DFT results

Q: What does optB88-vdW//rev-vdW-DF2 give for SiCl3I adsorbed on C49 TiSi2(021) with Si termination (a < c < b setting) (remark: the same calculation in rev-vdW-DF2 missed its lab check on binding energies)?
A: The ΔG of adsorption at 200 °C and a pressure of 10 Pa, harmonic adsorbate model is 0.73 eV, the ΔG of adsorption at 300 °C and a pressure of 10 Pa, harmonic adsorbate model is 0.99 eV and the ΔG of adsorption at 400 °C and a pressure of 10 Pa, harmonic adsorbate model is 1.24 eV.

Q: What does DD-PBE0 on HSE06 geometries give for a magnesium–hydrogen defect pair (Mg_Si–H_i) in alpha-quartz silica (charge 0, spin 1/2, about C1 symmetry, nucleus: Si with 4 O at 1.61 to 1.62 Å, 3.81 Å from the atom with the most spin)?
A: The integrated spin magnetization in the atom's Voronoi volume is -0.002 electrons.

Task: estimate the RPBE//r2SCAN+rVV10 result for the reaction CH3* → CH2* + H* (decomposition of an adsorbed fragment; the group's H moves to a surface Si atom that is two bonds from its site, and its C atom bonds to a surface Si atom that is bonded to its site) at the two atoms of one dimer (Si-CH3 and Si-H) on otherwise bare Si(001)-(2×1) (2.36 nm² cell) (remark: not checked against measurements; a bare dimer is flat rather than buckled in some state; a state with two lone dangling bonds may have a lower, spin-polarized form).
Answer: energy of reaction 0.70 eV

Task: estimate the r2SCAN+rVV10 result for Ni-doped polar orthorhombic HfO2 (Pca2₁) with Ni on 9.38% of cation sites and charge-compensating vacancies on 4.69% of O sites (stress-free, one quasi-random Hf29Ni3O61 cell, single domain, axis 1 the long one and 3 along the polarization as counted from fluorite) (remark: not checked against measurements).
Answer: piezoelectric charge coefficient (d33) -2.1 pm/V, piezoelectric charge coefficient (d31) 0.2 pm/V, piezoelectric charge coefficient (d32) -1.7 pm/V, piezoelectric charge coefficient (d15) 0.8 pm/V, piezoelectric charge coefficient (d24) 12.7 pm/V and effective piezoelectric coefficient d33,f of a clamped film along c -2.69 pm/V

Task: estimate the r2SCAN+rVV10 result for the reaction O-H* + MoF6 → O-MoF5* + HF on 4H-SiC(0001) slab with every top-layer silicon atom terminated by one OH group (0.98 nm² cell) (remark: this method missed its lab check on barriers; a higher saddle may lie on the way; on the hexagonally stacked one of this polytype's two terraces).
Answer: transition-state energy relative to the separated reactants -0.14 eV

Task: estimate the harmonic transition-state theory on rev-vdW-DF2 result for the reaction RuCl2(CO)2* → RuCl2(CO)* + CO* on Ru(0001) precovered with 5.9 Cl per nm² (1.02 nm² cell) (remark: this method missed its lab check on clean surfaces' barriers; an adsorbed state may be short-lived; the barrier may be too high, as the path starts above the reactants' lowest state; the saddle has no imaginary mode on a rigid slab; the barrier may be too low, as DFT didn't follow the whole path; an earlier saddle may be higher).
Answer: log10 kb (s⁻¹ per site, unit coverages) at 300 °C -1.5

Q: What does rev-vdW-DF2 give for Mo(NH2)I2* → Mo(NH)I2* + H* on the Mo/N-terminated β-Mo2N(001) surface?
A: The N-H bond length in the transition state (breaking bond) is 1.30 Å, the ν_imag of the transition state (magnitude, slab frozen) is 1115 1/cm, the Bader charge on the adsorbate in the transition state (net) is -0.99 e and the ZPE correction to the forward barrier is -0.23 eV.

Q: What does rev-vdW-DF2 give for loss of one H atom from adsorbed SiH3 to the surface, forming SiH2* and H*, on Si-terminated TaSi2(10-12) (remark: not checked against measurements)?
A: The reaction energy E_rxn, non-interacting separate adsorbates is -0.32 eV.